{"formula": "reaction Ru(C2H5)Cp(CO)2* → Ru(cyclo[CCHCHCHCH])(C2H5)(CO)2* + H* on Ru(10-15) precovered with 4.1 C2H5 per nm²", "case": "slab area 1.69 × 10⁻¹⁴ cm² per cell", "xc": "harmonic transition-state theory on r2SCAN+rVV10//rev-vdW-DF2", "remark": "the same calculation in rev-vdW-DF2 missed its lab check on clean surfaces' barriers; the barrier may be far too high, as the path may not begin at the reactant's lowest pose; any barrier to entering the layer is left out; may be too fast, as any rise to the separated fragments isn't counted", "log10(sr) at 300 °C, with sr the reactive sticking coefficient without blocking by the layer": 0.0}
{"formula": "Rh(111) surface step CH3CH2I(a) → CH2CH2I(a) + H(a) (1.9 MeCp/nm² preadsorbed)", "case": "slab area 1.57 × 10⁻¹⁴ cm² per cell", "xc": "harmonic transition-state theory on RPBE//rev-vdW-DF2", "remark": "any barrier to entering the layer is left out; only an estimate, as no saddle converged; may be too fast, as any rise to the separated fragments isn't counted; a reactant or product has no intact minimum; further bonds break past the saddle", "log10(sr) at 300 °C, with sr the reactive sticking coefficient without blocking by the layer": -15.5}